Computed values

crystal  symmetry  system  functional  remark  result
cluster of 6 cobalt atoms on a bare (101̄0)-oriented wurtzite ZnO substrate  -  before reaction with the surface  r2SCAN+rVV10  this method missed its lab check; a larger cell may hold a lower, longer shape; rests on an intact structure that is metastable against reacting with the surface; the flat form isn't level  heaped or upright form energy, taken relative to the flat-lying form 0.11 eV
Ni(CH₂CHCH₂) on SiCl-precovered (8.6 nm⁻²) Ni-terminated δ-Ni₂Si(100), b<a<c  -  surface cell area 1.05 nm²  r2SCAN+rVV10//rev-vdW-DF2  the same calculation in rev-vdW-DF2 missed its lab check on clean surfaces; the layer rearranges into a lower form than its reference  energy of formation from Ni(s), CH₄(g) and H₂(g) 4.18 eV
O vacancy with added H near the Si₄O₅N₂/Si(001) interface  -  0.6 angstroms inside the silicon from interface 2  DFT-r2SCAN  one site in one model; a nearby site is lower; a lower state of another sort isn't counted; not checked against measurements  energy released on trapping interstitial hydrogen from 5.5 Å inside the silicon (positive if bound, Fermi energy at the silicon valence band top) 0.79 eV; binding energy relative to interstitial H at a depth of 5.5 Å in the Si (positive if bound) with the Fermi level at Si midgap 0.87 eV; hydrogen binding energy relative to its interstitial position 5.5 Å into the silicon (Fermi energy at the conduction-band minimum of Si, positive if favourable) 0.93 eV
clean InP(110) surface after uptake of 12.2 I atoms/nm²  -  1.47 nm² surface cell  r2SCAN+rVV10  a lower structure may exist; a rebuilt layer, which a real surface needn't reach; this method missed its lab check on level shifts  ΔE_vac vs. the unmodified surface (referenced to the potential deep in the slab) 0.88 eV
tetragonal intermetallic NbAl₃  I4/mmm  TiAl3-type (D022) structure, pulled in tension along [001] under a constant hydrostatic tension of 2 GPa, other stresses allowed to relax, stress and strain zeroed at the hydrostatic state  DFT-r2SCAN  -  frequency of the softest non-translational phonon mode in a small supercell under 12.5% tensile strain (negative values denote imaginary modes) 2.39 THz; frequency of the softest non-translational phonon mode in a small supercell under 15% tensile strain (negative values denote imaginary modes) 1.18 THz
non-crystalline In–Ga–Zn oxide with [In]:[Ga]:[Zn] = 3:1:1  -  O atom (bonded to 3 In and 1 Zn; 3.55 Å from the defect) at an O vacancy (charge +2; the missing O was bonded to 4 In; nearest metals In at 2.2 Å, In at 2.4 Å, In at 2.5 Å, In at 2.8 Å and Zn at 3.3 Å)  HSE06 on r2SCAN geometries  such values missed their lab check; a learned potential made the glass; includes a lasting rearrangement of the glass  electric quadrupole coupling constant C_Q of the O-17 nucleus 3.19 MHz
additional C atom in a-Ru₃₇Ta₃₇N₂₆  -  ensemble mean over cells, highest-energy saddle on the easiest percolating route  DFT-r2SCAN  a learned potential made the glass  carbon–host closest-approach distance 1.85 Å; CN of C 4.3
the reaction Mo((CH3)3CN)2(N(CH3)2)2* → Mo((CH3)3CN)(N(CH3)2)2* + (CH3)3CN* on Mo(110) precovered with 9.1 CO per nm²  -  1.75 nm² cell  r2SCAN+rVV10//rev-vdW-DF2  the same calculation in rev-vdW-DF2 missed its lab check on clean surfaces' barriers; the barrier may be far too high, as the path may not begin at the reactant's lowest pose; the layer rearranges into a higher form than its reference, and a lower one may exist; only an estimate, as no saddle converged  activation barrier relative to the adsorbed reactant 2.91 eV; apparent activation barrier, referenced to the gas-phase reactant 1.46 eV
Ge-H bond oxidation of GeH₃-H by H₂O₂/HCl in water  -  3 additional explicit water molecules, 1 M preassociated etchant, single-step oxidation  ωB97M-V/SMD//B3LYP-D4  this method missed its lab check; B3LYP-D4 and ωB97M-V disagree, so the saddle may be misplaced; probably too high, as this functional overestimates saddles with a long O-O bond; ωB97M-V's barriers for Ge and SiGe are far above those from measured etch rates  ΔG‡(25 °C, largest rise from reactants or any earlier minimum) 133.0 kJ mol⁻¹; log10 of the Eyring rate constant per bond (s⁻¹) at 25 °C and 1 M preassociated etchant -10.5
chlorine-containing Σ = 3 (111)[11̄0] symmetrical tilt (coherent twin) boundary in face-centred cubic Rh  -  solute coverage 1.33 atoms/nm²  DFT-PBEsol  the same calculation in r2SCAN missed its lab check  segregation energy at the most stable site, relative to the most stable site in bulk Rh (negative = bound) -0.11 eV
6-layer MoS₂ in the AbA CaC AbA BcB AbA BcB stacking sequence  -  site letters run upward through the stack, cations lowercase and anions uppercase  HSE06-D3(BJ) on r2SCAN+rVV10 geometries  not checked against measurements  change in electrostatic potential from the bottom vacuum to the top vacuum -51.6 mV; out-of-plane 2D polarisation (positive upwards) -0.457 pC/m
amorphous In-Ga-Zn oxide (In:Ga:Zn = 2:3:1)  -  O atom (bonded to 1 In, 1 Ga and 1 Zn; to 1 In, 1 Ga and 2 Zn without the defect; 2.23 Å from the defect) at an O vacancy (charge +2; the missing O was bonded to 2 Ga and 1 Zn; nearest metals Ga at 1.7 Å, Ga at 2.3 Å, Zn at 2.5 Å, Ga at 3.4 Å and Zn at 3.7 Å)  DFT-r2SCAN  such values missed their lab check; a learned potential made the glass; includes a lasting rearrangement of the glass  electric quadrupole coupling constant C_Q of the O-17 nucleus 5.09 MHz; asymmetry ηQ of the quadrupole coupling tensor 0.33
In-Ga-O in the amorphous phase (In:Ga at. ratio 2:1)  -  Ga atom (bonded to 5 O at 1.90 to 2.00 Å), defect-free, melt-quenched sample 7  r2SCAN with semicore states  such values missed their lab check; a learned potential made the glass  ⁷¹Ga quadrupole coupling C_Q (eQV_zz/h) 11.1 MHz
wurtzite AlN  P63mc  O on N's site next to O on N's site, charge -1, spin 1/2, about C1 symmetry  DD-PBE0 on HSE06 geometries  this charge is never the stable one  total aluminum spin population 0.68 electrons; total nitrogen spin population 0.29 electrons; total oxygen spin population 0.03 electrons
the reaction SiBr* + H* → HBr* + Si* on Si-terminated Mo5Si3(110)  -  -  RPBE//rev-vdW-DF2  not checked against measurements  ΔE of reaction with adsorbates at infinite separation 1.72 eV
gaseous BHMe  -  name: hydrido(methyl)boron  G0W0@ωB97X-D3(BJ)//ωB97X-D3(BJ)  not checked against measurements  binding energy of the occupied level numbered 1 from the HOMO, degenerate sets counted once 8.2 eV; binding energy of the occupied level numbered 2 from the HOMO, degenerate sets counted once 12.7 eV; binding energy of the occupied level numbered 3 from the HOMO, degenerate sets counted once 13.0 eV; binding energy of the occupied level numbered 4 from the HOMO, degenerate sets counted once 14.6 eV; binding energy of the occupied level numbered 5 from the HOMO, degenerate sets counted once 14.9 eV; binding energy of the occupied level numbered 6 from the HOMO, degenerate sets counted once 16.0 eV
ZnO (P63mc) with S on 1.39% of the O sites (5.9×10²⁰ cm⁻³)  -  periodic array of neutral dopants, at the undoped r2SCAN lattice, no spin-orbit coupling  TASK on r2SCAN geometries  not checked against measurements  conduction-band velocity normalised to the undoped value, after correction for supercell folding, at the energy to which one electron per dopant would fill the band 1; retained spectral weight (unfolded conduction band, at the level for 1 electron/dopant) 98 %; S character of the CB (at EF for 1 e⁻ per dopant) 0.8 %; conduction-band character from the original atom on the dopant site before substitution, at the one-electron-per-dopant Fermi level 0.7 %
amorphous Ga-Zn oxide (Ga:Zn = 1:5)  -  Zn atom (bonded to 4 O; 2.86 Å from the defect) at interstitial H (charge +1; as a hydroxyl; nearest metals Zn at 2.4 Å, Zn at 2.5 Å, Zn at 2.6 Å, Zn at 2.8 Å and Zn at 2.8 Å)  HSE06 on r2SCAN geometries  such values missed their lab check; a learned potential made the glass  C_Q (e²qQ/h) of ⁶⁷Zn 8.9 MHz
In-Zn-O in the amorphous phase (In:Zn at. ratio 5:1)  -  O atom (bonded to 3 In and 1 Zn; 3.46 Å from the defect) at interstitial H (charge -1; as H on metal; nearest metals In at 1.9 Å, In at 2.0 Å, Zn at 2.7 Å, In at 3.2 Å and In at 3.4 Å)  DFT-r2SCAN  not checked against measurements; a learned potential made the glass; usually not the lowest form at this charge; without the cell's charged background, about 0.2 eV higher per unit of positive charge; with the core hole its sign may differ  initial-state O 1s core-level shift (CLS) from the mean O binding energy in the defect-free film 0.23 eV; O 1s binding energy shift without final-state effects, relative to the same atom in the absence of the defect -0.16 eV
cubic Mo₃Si (molybdenum silicide)  Pm3̄n  Heᵢ diffusion  RPBE on rescaled r2SCAN geometries  not checked against measurements  classical energy barrier to three-dimensional migration (no ZPE) 0.25 eV; energy barrier to diffusion in 3D with zero-point vibrational energy from r2SCAN 0.23 eV
cubic Y2O3  Ia-3  Zn on Y's site, charge +1, spin 1, on the Y site with 6 O at a mean 2.28 Å, about C2 symmetry, nucleus: O with 1 Zn at 2.00 Å and 3 Y at 2.29 to 2.33 Å, 3.02 Å from the atom with the most spin, mean of 2 alike  DFT-HSE06  a lower, rearranged state exists  p-orbital spin population in the atom's PAW sphere 0.025 electrons
substitutional Si on the C site near the SiO₂/4H-SiC(11̄00) interface  -  0.2 Å into the amorphous SiO2 from interface 2, at a site bonded to 1 O + 3 Si, Fermi level at the VBM of 4H-SiC, against Si and graphite  HISS  one site in one model; not checked against measurements  E_f (q = +2) -0.96 eV; E_f (q = 0) 0.12 eV; E_f (q = -1) 4.19 eV; E_f (q = -2) 8.71 eV
amorphous GeSe  -  reaction Ge-Se + NH3 → Ge-NH2 + H-Se of one molecule with one Ge-Se bond, at one 2.4 Å bond picked as typical, with the attacked Ge bonded to 2 Se and 2 Ge, and the leaving Se to 2 Ge at an angle of 94° to the bond  r2SCAN+rVV10  a learned potential made the glass; other bonds change too  ΔE_ZPE (free gas + empty glass → pre-reactive complex) 0.09 eV; change in zero-point energy on reaction (from the free molecule and the empty glass) -0.01 eV
Cu  Fm3̄m  ordered alloy with palladium at a site fraction x = 1/16 on the copper sublattice, Cu₁₅Pd (neutral, Im-3m), loaded in tension along [110] with the transverse and shear stresses relaxed  RPBE  not checked against measurements; earlier instabilities weren't tested; too small to tell from the k-mesh's error  relative change in ideal tensile strength (ITS) compared with the undoped material -1.2 %
gas-phase formation of GaH₂(CH₃) and AlH₂(CH₃) from GaH(CH₃)₂ and AlH₃ via ligand exchange  -  -  ωB97M-V//ωB97X-D3(BJ)  -  κ_Eck at 100 °C for the highest-lying TS 1; κ_Eck at 200 °C for the highest-lying TS 1; κ_Eck at 300 °C for the highest-lying TS 1; κ_Eck at 400 °C for the highest-lying TS 1
In-Ga-O in the amorphous phase (In:Ga at. ratio 3:1)  -  In atom (bonded to 6 O; 3.65 Å from the defect) at an O vacancy (charge 0; the missing O was bonded to 3 In and 1 Ga; nearest metals Ga at 1.6 Å, In at 2.0 Å, In at 2.3 Å, In at 2.7 Å and Ga at 3.4 Å)  DFT-r2SCAN  not checked against measurements; a learned potential made the glass; it may ionize in a larger cell; with the core hole its sign may differ  initial-state In 1s core-level shift (CLS) from the mean In binding energy in the defect-free film -0.13 eV; In 1s binding energy shift without final-state effects, relative to the same atom in the absence of the defect -0.06 eV
amorphous SiO2 with 4.1 OH per nm²  -  etch step (*O)SiF3 + HCl(g) + H2O(g) → *OH + H2O(g) + SiClF3(g) (HCl breaking the last Si-O back bond, with H2O as the proton's relay; once the site has reacted with 2 HF), at a site where one Si atom starts bonded to F at 1.56, F at 1.57, F at 1.57, O at 1.60 Å, 1.45 nm² cell  r2SCAN+rVV10  a proton is already shared or passed in the adsorbed state; one patch of a glass that a learned potential made; one site of one small amorphous model; the surface is metastable, as it has a lower form  ΔZPE of co-adsorption of both reactants, pre-reaction 0.18 eV
monoclinic ZrO₂(1̄11), starting from the bare surface, with 2 Br put in place of O at 5.3 per nm²  -  recoil ejection of ZrBr2 from the surface, outward-normal kick to the whole ZrBr₂ group, 2 Zr-O and 2 Zr-Br bonds to the surface, Zr 1.93 Å below the highest atom, 1.33 nm² cell, 0 K  HSE06 on r2SCAN geometries  not checked against measurements  energy cost of removing a neutral ZrBr₂ group with both fragment and surface held rigid 10.82 eV
Si(111) surface with every top-layer Si capped by one OH, after 2.6 OH per nm² are exchanged for Cl  -  1.15 nm² surface cell  r2SCAN+rVV10  -  mean QTAIM (Bader) atomic charge in the starting surface, surface Si subsequently bonded to 1 added Cl 0.88 e; mean Bader charge of surface Si bonded to 1 added Cl, after modification 0.53 e; ⟨d(Si–Si)⟩ of the intact back bonds before modification for surface Si bonded to 1 of the added Cl atoms 2.351 Å; mean Si–Si back-bond length after modification, intact back bonds of surface Si bonded to 1 added Cl 2.344 Å
beta-Ga2O3  C2/m  Li on Ga's site next to Sn on Ga's site, charge -1, on the Ga site with 6 O at 1.94 to 2.07 Å, atom: Sn with 6 O at 1.97 to 2.15 Å, part of the defect  HSE06 ΔSCF on r2SCAN geometries  such values missed their lab check, which had only other elements  Sn 3d core-level binding energy shift relative to substitutional Sn on the Ga site in charge state +1 -0.96 eV
zinc-blende GaAs  -  Moᵢ defect, total spin moment of 1 μB in the +1 charge state and 0 μB in the 0 charge state  DFT-r2SCAN  such values missed their lab check  energy released on relaxing charge state +1 from the equilibrium geometry of charge state 0 to its own 0.15 eV; SHR in charge state +1, from the geometry of charge state 0 11; effective vibrational energy ħΩ of the charge +1 state along the +1/0 configuration coordinate 13 meV; energy released on relaxing charge state 0 from the equilibrium geometry of charge state +1 to its own 0.16 eV; SHR in charge state 0, from the geometry of charge state +1 10; effective vibrational energy ħΩ of the charge 0 state along the +1/0 configuration coordinate 14 meV
non-crystalline In–Ga–Zn oxide with [In]:[Ga]:[Zn] = 2:1:1  -  In atom (with a share of the trapped electrons; neighbours O at 2.15 and 2.55 Å; H at 2.34 Å; nearest metal Zn at 2.95 Å; 2.34 Å from the defect) at an O vacancy with one H 3.7 Å away (charge -1; as H on metal; the missing O was bonded to 1 In, 1 Ga and 1 Zn; the metals nearest to the vacant site are In at 2.2 Å, In at 2.6 Å, Ga at 3.3 Å, Zn at 3.6 Å and Ga at 3.8 Å)  HSE06 ΔSCF on r2SCAN geometries  not checked against measurements; a learned potential made the glass; it may ionize in a larger cell; metals trap two of the electrons, and in HSE06 such forms are almost never as stable as charge +1; includes a lasting rearrangement of the glass; without the cell's charged background, about 0.2 eV higher per unit of positive charge  In 3d core-level shift (CLS) from the mean In binding energy in the pristine film -0.60 eV